Simulation summary

| Compound | Space group | System | Theory | Remark | Result |
|---|---|---|---|---|---|
| CaMn2SnO6 | R3 | Co substituting for Mn (site 2 of 2), 1 in 8 | DFT-PBEsol | doubtful: the moment doesn't fit the electron count, so bands are partly filled on this k-mesh | net spin moment of the cell 29.41 μB; largest spin moment on one atom 3.682 μB |
| Co2BiO6 (cobalt bismuth oxide) | P-31m, #162 | - | DFT-PBEsol | - | volume 10.7 Å³ per atom |
| PbTi3O7 (lead titanium oxide) | P2_1/m, #11 | Sb on the Ti site (site 3 of 3), 1-in-12 replacement | DFT (LDA) | doubtful: it includes the strain energy of another functional's geometry | substitution energy 7.61 eV |
| MgPtPd4 intermetallic | Cmmm, #65 | - | EAM (force field) | - | volume 15.5 Å³ per atom |